Compound; Symmetry; Functional; Result; experiment
CsCl-type AuCd; -; PBEsol; "average DOS within approximately ±0.2 eV of the Fermi level 0.247 states/eV per atom; Fermi-surface average of vF 14.85 10⁵ m/s; c11 116.3 GPa; c12 118.1 GPa; c44 51.98 GPa"; C11 90.3 GPa (bcc, ordered, single crystal), C12 82.9 GPa (bcc, single crystal, ordered), C44 43.9 GPa (bcc, single crystal, ordered)
LuAl3O6; R3; HSE03; calculated Eg 6.63 eV; -